{"formula": "cubic Pt2Sn3Sb", "sg": "Pn-3m, no. 224", "xc": "r²SCAN", "computed band gap [eV]": 0.00}
{"formula": "SbB3O6", "sg": "P213", "xc": "HSE", "computed band gap [eV]": 6.37}
{"formula": "orthorhombic perovskite CaZrO3", "xc": "HSE", "computed band gap [eV]": 5.64}
{"formula": "tetragonal Sr4Bi2O", "sg": "I4/mmm, no. 139", "xc": "r²SCAN", "computed band gap [eV]": 1.27}
{"formula": "Cs2Cd5SnSe8", "sg": "C2/c", "xc": "HSE", "computed band gap [eV]": 1.90}
{"formula": "orthorhombic Ta2RuH", "sg": "Immm, no. 71", "xc": "rev-vdW-DF2", "computed band gap [eV]": 0.00}
{"formula": "monoclinic Mn3TiO8", "sg": "Pm, no. 6", "xc": "r²SCAN+U", "computed band gap [eV]": 1.92}
{"formula": "rhombohedral BiGa2Te2", "sg": "R3m, no. 160", "xc": "HSE06+D3", "computed band gap [eV]": 0.00}
{"formula": "rhombohedral Li2Sn2Te3", "sg": "R-3m, no. 166", "xc": "HSE06+D3", "computed band gap [eV]": 0.87}
{"formula": "tetragonal BeAl2SnAs4", "sg": "I-42m, no. 121", "xc": "HSE", "computed band gap [eV]": 1.56}
{"formula": "RbKAuSb", "sg": "Pmmn", "xc": "HSE", "computed band gap [eV]": 1.54}
{"formula": "triclinic NaLaSn2(P2Se6)(P2S6)", "sg": "P1, no. 1", "xc": "HSE", "computed band gap [eV]": 2.61}